First-principles data

We ran PET-OMat-S (machine-learned potential) on MnFeCo2Ni6 (P21/m) and found that its volume is 11 Å³ per atom. We ran DFT-PBEsol on a (11-20) slab of Mg2YCu2Ge2 (R-3m) (4.2 Å film) and found that its work function is 3.9 eV.